First-principles data

Within harmonic transition-state theory on RPBE//rev-vdW-DF2, the reaction Si2Cl6* → 2 SiCl3* on Ni/Si-terminated NiSi(111) precovered with 1.9 (EtCp) per nm² (1.54 nm² cell) (remark: a lower path, on which other bonds change too, may exist; no saddle, and the path may rise further; may be too fast, as any rise to the separated fragments isn't counted) is found to have a log10 of the probability of reaction per impinging gas molecule at 300 °C, provided the layer does not block it of -24.8. Ni replacing Al (Ni_Al) in alpha-Al2O3 (charge 0, spin 1/2, about C1 symmetry, nucleus: Ni with 6 O at 1.87 to 2.01 Å, part of the defect and with the most spin) was studied in r2SCAN on HSE06 geometries (remark: not checked against measurements), where its eQV_zz/h for ⁶¹Ni equals 51.7 MHz. I-doped wurtzite CdSe (P6₃mc) with I on 1.39% of the Se sites (2.4×10²⁰ cm⁻³) (periodic array of neutral dopants, at the undoped r2SCAN+rVV10 lattice, no spin-orbit coupling) was studied in LAK on r2SCAN geometries (remark: not checked against measurements), where its band velocity at E_F normalised to the undoped value after correction for band folding by the dopant array equals 0.99, its Fermi-surface spectral weight of the unfolded band equals 99 %, its iodine admixture in the band at the Fermi energy equals 0.6 % and its Fermi-surface band character from the original atom on the dopant site, before substitution equals 0.7 %. Within r²SCAN, Mg_Pd substitutional defect in amorphous Pd80Si20 (mean over sites) (remark: not checked against measurements; a learned potential made the glass; only 1 site gave a value; sites were chosen for an easy hop of the host's atom) is found to have a ΔE‡ for the hop into a neighboring Pd vacancy of 0.17 eV. An ordered monolayer of the thiol C6H6S (R-SH → RS* + H*, R = phenyl, H* on a surface anion) on clean β-Ga2O3 (010) surface (4.37 molecules per nm², 3 per cell) was studied in optB88-vdW on rev-vdW-DF2 geometries (remark: this kind of calculation missed its lab check; such changes were mostly too negative), where its WF shift vs. uncoated substrate (flat-band vacuum-level step) equals -1.26 eV. An added P atom (bonded to 1 O at 1.61 Å and 2 Ge at 2.39 to 2.40 Å; 0.6 Å into the Ge from the interface) at a Ge dangling bond (backed by two Ge and one O) with P in place of the Ge (charge 0; 0.6 Å into the Ge from the interface) in a stack of SiO2 on (001)-oriented Ge was studied in HSE06 ΔSCF (remark: atoms' shifts narrowly missed their lab check; one small model of the interface), where its P 2p3/2 BE (vs. Ge VBM, calibrated to one measured peak) equals 130.04 eV. Within LDA, a bilayer of GaSe-type Ga2SSe (Se-Ga-Ga-S from the bottom) on HfS2 midway between AbC AccA and AbC BaaB stacking (sites lettered from the bottom, anions in capitals, strained to a common lattice) (remark: not checked against measurements) is found to have an energy relative to AbC AccA stacking of 22.12 meV per unit cell, a perpendicular distance between facing atomic planes of neighbouring layers of 3.103 Å and an electrostatic potential jump from the vacuum below to the vacuum above of -138.0 mV. The band of the antisymmetric N-H stretch of NH2 bonded to two Mo (one mode per cell) at the reacting site before the step NH2* → NH* + H* (earlier: NH2 is adsorbed alone) on bare Mo(110) surface (1.1 nm² cell) was studied in PBEsol (remark: such values missed their lab check in r2SCAN+rVV10), where its harmonic frequency equals 3410 cm-1. Within r2SCAN+rVV10, a gain peak (mostly the Sb-H stretch of SbH2 bonded to Si; the lower in wavenumber of 2 such) in the infrared difference spectrum (after less before, reacting groups only, field normal to the surface, 20 cm-1 line width) of the step SbH3(g) → SbH2* + H* (at the two atoms of one dimer (bare Si and bare Si)) on silicon (001) (clean, 2x1 reconstruction) (2.4 nm² cell) (remark: not checked against measurements; the product may have lower forms) is found to have an infrared intensity per cell of a single line as high as the gain peak of 2.2 km/mol. Within r²SCAN, a Rh interstitial (Rh_i) in VN in No. 187 (remark: not checked against measurements) is found to have a Rh defect formation energy (reference: elemental bulk Rh) of 12.40 eV. Within HSE06-D3(BJ)//r2SCAN+rVV10, the reaction O-SiH3* + OH → O-SiH2* + H2O (hydrogen abstraction by a radical; following O-H* + SiH3(NiPr2) → O-SiH3* + HNiPr2; the grafted Si is bonded to one O of the surface) on hydroxylated α-cristobalite SiO2(101) (single silanols, 4.9 OH/nm²) (1.63 nm² cell) is found to have a calculated thin-slab band gap with surface states for the starting surface of 7.51 eV, an E_HOMO (slab, vs. vacuum, before reaction) of -8.85 eV, an E_LUMO of the slab vs. vacuum (before the step) of -1.34 eV, a calculated thin-slab band gap including surface states after the reaction and removal of any gaseous product of 3.11 eV, a post-reaction HOMO level of the slab relative to E_vac (any gaseous by-product removed) of -5.93 eV and an energy of the slab's lowest unoccupied state relative to the vacuum level after reaction and removal of any gas-phase product of -2.82 eV. Within LC-ωPBE-D3(BJ)/SMD//B3LYP-D4, the hydrolysis of the Si–Br bond in Si(SiH3)3–Br (a cluster model of halogen-etched silicon) in aqueous solution (6 further explicit waters, in pure water, associative path) (remark: this method missed its lab check; no saddle was found, so a constrained structure stands in for it) is found to have a ΔG_TS1 relative to the sum of the isolated reactants (Si–O bond making, T = 25 °C) of 26.7 kJ mol⁻¹.